{"formula": "BiF₂Cl(001) surface", "sg": "Cmcm", "case": "10.8 Å film", "xc": "HSE06 hybrid DFT", "avg. NN distance rNN [angstrom]": 2.424, "film thickness measured between the outermost atomic centers [angstrom]": 9.780, "minimum distance between any two atoms [angstrom]": 2.299}